At the DD-PBE0 level, Mg2OS (Pmmn) (-0.8% biaxial strain in the (001) plane) shows a calculated lowest direct band-gap energy E_dir of 4.875 eV. According to DD-PBE0, BaSrScAsO6 (F-43m) has a calculated lowest direct band-gap energy E_dir of 5.586 eV. According to r²SCAN, LiLa2AuO2Te2 (P-4m2) has a calculated lowest direct band-gap energy E_dir of 1.693 eV. According to r2SCAN-L, Ga2SeS (R3m) (-1% biaxial strain in the (0001) plane) has a calculated lowest direct band-gap energy E_dir of 1.851 eV.